Formula	Space group	System	Theory	Remark	εs	experiment
CdBa2B2O6	C2/m, #12	uniaxially strained by +3% along [010]	GGA-PBEsol	-	14.0	-
Ag2Cu2TiS4	I-42m	-	GGA-PBEsol	-	9.6	-
GaCdCsCl6	P312, #149	-	r2SCAN meta-GGA	-	6.7	-
AuLa2LiO2Te2	P-4m2, #115	-0.75% biaxial strain parallel to (001)	r2SCAN meta-GGA	-	19.9	-
ScCuS2	R3m	-	GGA-PBEsol	-	20.0	-
rubidium hexachlorotitanate	P-3m1, #164	-	GGA-PBEsol	-	9.7	-
magnesium metasilicate ilmenite	-	uniaxially strained by -1.5% along [1-100]	GGA-PBEsol	-	9.6	unstrained MgSiO3 (phase not stated): static permittivity 6 (ceramic, at 1 MHz)
AlScBeSe4	I-4, #82	in the BeGaAlSe4 lattice	GGA-PBEsol	-	9.8	-
SrCsCO3F	P-6m2, #187	+1.5% equibiaxial strain in (11-20), other strain components zero	r2SCAN+D3(BJ)-ATM	-	6.8	-
Rb2KAu3Bi2	R-3m	at 3 GPa	r2SCAN meta-GGA	doubtful	17.1	-
SnGeS4	Pc	-	r2SCAN meta-GGA	-	8.6	-
RbLuTe2	R-3m	-	GGA-PBEsol	-	13.2	-
rock-salt aluminum nitride	-	-3.6% biaxial strain parallel to (001)	AM05	-	19.9	unstrained AlN (phase not stated): static permittivity 8.5 (ceramic, liquid-phase sintered)
MgRaPH	P3m1, #156	-	r2SCAN meta-GGA	-	14.2	-
lithium orthotantalate	C2/m, #12	-	r2SCAN meta-GGA	doubtful: two programs disagree under PBEsol	35.3	-
ZrBaN2	I-42d, #122	-	GGA-PBEsol	-	17.3	-